Within PBEsol, Y6Ga6SeS2 (C2/m) is found to have a computed band gap of 0.00 eV.

Within N12, the (010) surface of SbGaS2Te (Cc) (18.6 Å film) is found to have a computed band gap of 1.04 eV.

The (10-10) facet of SrAu4CuGa2 (No. 166) (6.3 Å film) was studied in HSE06, where its computed band gap equals 0.00 eV.

The (100) facet of HfMoGe (No. 62) (10.4 Å film) was studied in LDA, where its computed band gap equals 0.00 eV.